With GAM, we obtain for cubic ordered W0.5Mo0.5 (Fd-3m, cubic) a volume of 16 Å³/atom.

With rVV10, we obtain for tetragonal BiCa4S2Br (I4/mmm, tetragonal) a volume of 28 Å³/atom.

Calculations on rhombohedral GST124 (R3m, rhombohedral) with LDA yield a volume of 30 Å³/atom.

Calculations on orthorhombic TaBe (Cmcm, orthorhombic) (cell parameters taken from BeZr) with v2-sregTM yield a density of states within about 0.2 eV of the Fermi level of 0.710 states/eV per atom and a mean Fermi velocity of 4.381 10⁵ m/s.

Calculations on orthorhombic ordered Mg0.5Cd0.5S0.25Te0.75 (Pmm2, orthorhombic) with PBEsol (remark: without LO-TO splitting) yield a highest zone-center phonon frequency of 329 cm-1.

With PBEsol, we obtain for trigonal Cd3Be3SeTe5 (P3m1, trigonal) a formation energy of -0.3 eV/atom.

Calculations on rhombohedral ordered Cd0.2Hg0.4Zn0.4Se (R3m, rhombohedral) with PET-OMAD-S (machine-learned potential) yield a shear modulus (Hill average) of 17.86 GPa, a Young's modulus (Hill average) of 48.27 GPa, an elastic constant C11 of 75.07 GPa, an elastic constant C12 of 42.37 GPa, an elastic constant C13 of 38.83 GPa and an elastic constant C33 of 98.52 GPa.

Calculations on tetragonal RuNbSi (I4mm, tetragonal) with PET-OMat-S (machine-learned potential) yield a shear modulus (Hill average) of 80.08 GPa, a Young's modulus (Hill average) of 212.5 GPa, an elastic constant C11 of 359.2 GPa, an elastic constant C12 of 128.5 GPa, an elastic constant C13 of 137.9 GPa and an elastic constant C33 of 313.9 GPa.

With r²SCAN+D3(BJ)-ATM, we obtain for cubic V4NbHf (F-43m, cubic) a volume of 15 Å³/atom.

With MACE-MPA-0 (machine-learned potential), we obtain for tetragonal ZnAu2Pd (I-4m2, tetragonal) (cell parameters taken from NiAu2Zn) (remark: without LO-TO splitting) a highest zone-center phonon frequency of 184 cm-1.

Calculations on anatase HfO2 (I41/amd) (+2% uniaxial strain along [001], other dimensions held) with HSE06+BSE yield a binding energy of the lowest direct exciton of 0.597 eV, an energy of the lowest bright exciton of 5.777 eV and a refractive index at 589 nm with excitons of 2.072. Measurements on unstrained HfO2 (phase not stated) find a refractive index of 2.08 (at 600 nm, 298 K).

With MACE-MPA-0 (machine-learned potential), we obtain for CaY2SnO6 (R3) (+1.5% biaxial strain in the (10-10) plane) a volume of 15 Å³/atom.